Calculated properties

reaction Hf(NH)I3* + H* → Hf(NH)I2* + HI* on the Hf/N-terminated HfN(100) surface | rev-vdW-DF2 (remark: freeing the products takes more than this barrier; a reactant or product has no intact minimum) | Hf-I distance in the transition state (breaking bond): 3.68 Å | I-H distance in the transition state (forming bond): 1.81 Å | magnitude of the transition state's imaginary frequency (rigid slab): 51 cm-1 | net Bader charge on the adsorbate in the transition state: -1.09 e | zero-point correction to the forward barrier: -0.05 eV